{"compound": "hexagonal LaNiP", "space_group": "P6₃/mmc, #194", "system": "O atom occupying a P lattice site (O_P), 1 in 12", "method": "r2SCAN meta-GGA", "lattice constant a [Å]": 4.012, "lattice constant c [Å]": 16.59, "mean distance from the doped site to its 3 nearest neighbours [Å]": 2.369, "change in volume per atom [%]": 0.576}
{"compound": "monoclinic ZrSnSe₄", "space_group": "P2₁/m, #11", "system": "two-dimensional (2D) nanosheet, 2 layers", "method": "rVV10", "electron effective mass [m_e]": 0.55}